DFT results

optB88-vdW//rev-vdW-DF2 run on reaction Cu(P(CH3)3)Cp(g) + 1/2 HCOOH(g) → Cu(s) + CpH(g) + P(CH3)3(g) + 1/2 CO2(g) (remark: this method missed its lab check, putting depositions too far uphill) finished: electronic energy change of the reaction, ΔE = -0.40 eV, ΔG at 200 °C with each gas at 1 bar = -1.06 eV, ΔG at 300 °C with each gas at 1 bar = -1.18 eV, ΔG at 400 °C with each gas at 1 bar = -1.30 eV
DFT (r2SCAN) run on heavily doped InP (F-43m) with 1.56% substitution of In by Hg ([Hg] = 3.1×10²⁰ cm⁻³), periodic array of neutral dopants, at the undoped r2SCAN+rVV10 lattice, no spin-orbit coupling (remark: not checked against measurements) finished: ΔE_VBM (doped minus undoped, host cores aligned) = 0.079 eV, band-unfolding weight of the VBM state = 90 %, projection of the VBM state onto Hg = 3.4 %, dopant-induced CB edge shift (host-core reference) = 0.018 eV, Bloch character retained by the conduction band edge = 100 %, percentage contribution of mercury to the conduction band minimum (CBM) = 0.5 %
DFT (r2SCAN) run on amorphous indium gallium zinc oxide with an atomic ratio of In:Ga:Zn = 10:1:1, In atom (bonded to 5 O; 3.38 Å from the defect) at interstitial H (charge -1; as a hydroxyl; nearest metals In at 2.6 Å, In at 2.6 Å, In at 2.8 Å, In at 2.9 Å and Zn at 2.9 Å) (remark: such values missed their lab check, which had only other elements; a learned potential made the glass; metals trap two of the electrons, and in HSE06 such forms are almost never as stable as charge +1; includes a lasting rearrangement of the glass) finished: QCC C_Q for In-115 = -138 MHz, η (EFG) = 0.80
DFT (LDA) run on Ba-doped tetragonal (P42/nmc) ZrO₂ with Ba on 6.25% of cation sites and compensating vacancies on 3.12% of O sites, clamped to the polar phase's (001) plane at -2% biaxial strain, in its own lowest orientation, one quasi-random Zr30Ba2O62 cell (remark: the same calculation in r2SCAN+rVV10 missed its lab check; the tetragonal cell is distorted, and is tetragonal only on average) finished: energy difference from the polar Pca2_1 film, E − E_film(Pca2_1) = -18.6 meV per formula unit
hybrid DFT (HSE06) run on hexagonal lanthanum oxide (space group P3̄m1), interstitial O next to Zr at the La position, in its lowest form at each charge (remark: not checked against measurements) finished: trap level E_t − E_v (2+/+) = 0.53 eV, pressure dependence of the (+2/+1) level above E_V, d(E_T − E_V)/dP = -20 meV/GPa, pressure derivative of the (+2/+1) level depth below the conduction-band minimum = 25 meV/GPa
rev-vdW-DF2//r2SCAN+rVV10 run on F-terminated α-cristobalite SiO₂(101) (4.9 F nm⁻²), etch step (*O)3SiF + HF(g) + NH3(g) → (*O)2SiF2 + *OH + NH3(g) (HF breaking the Si-O back bond, with NH3 as the proton's relay), 1.63 nm² cell (remark: not checked against measurements) finished: simultaneous adsorption energy of both reactant molecules (below zero when bound) = -1.05 eV, reaction energy ΔE_r (free reactants → free products) = -0.30 eV, relative energy of the adsorbed product state (separated reactants = 0) = -0.73 eV, desorption energy of the gas-phase product = 0.43 eV
rev-vdW-DF2 run on the reaction Al(CH3CH(CH2)CH3)2(iPr-amd)* → Al(CH3CH(CH2)CH3)(iPr-amd)* + CH3CH(CH2)CH3* on Al-terminated NiAl(100), iPr-amd: N,N'-diisopropylacetamidinate (remark: this method missed its lab check) finished: transition-state energy relative to the adsorbed reactant = 0.56 eV, transition-state energy relative to the gas-phase reactant = -1.50 eV
DD-PBE0 on HSE06 geometries run on monoclinic hafnium oxide, Zr at the Hf position next to La at the Hf position, charge +2, spin 3/2, about C1 symmetry, nucleus: O with 1 Zr at 2.05 Å, 1 Hf at 2.22 Å, 1 O at 2.31 Å and 1 La at 2.36 Å, 5.96 Å from the atom with the most spin finished: isotropic ¹⁷O HFCC = -19.8 MHz, ¹⁷O anisotropic hfi parameter (A∥ − a)/2 = -26.6 MHz, electric quadrupole interaction constant eQV_zz/h of O-17 = -8.94 MHz, N↑ − N↓ in the atom's Voronoi cell = 0.511 electrons